Simulation summary

When a hydrogen interstitial defect neighboring a nitrogen interstitial defect in m-HfO2 (net spin moment: 0 μB for charge 0, 1 μB for charge -1) is calculated with r²SCAN (remark: one charge is never the lowest (negative U); from an extrapolated curve; such barriers missed their lab check, and real ones can be far lower), the classical electron capture barrier at charge 0 from the configuration coordinate diagram is 0.23 eV and the ΔE_b for e⁻ capture (Marcus), initial charge state 0 is 0.11 eV.

When S on N's site in β-Si3N4 (P63/m) (on the N site with 3 Si neighbours at a mean 1.73 Å, net spin 0 μB at charge +1 and 1 μB at charge 0) is calculated with DD-r²SCAN (remark: one charge is never the lowest (negative U); one vibration describes it poorly; the carrier changes its orbital on the way; from an extrapolated curve; such barriers missed their lab check, and real ones can be far lower), the classical electron capture barrier at charge +1 from the configuration coordinate diagram is 0.01 eV.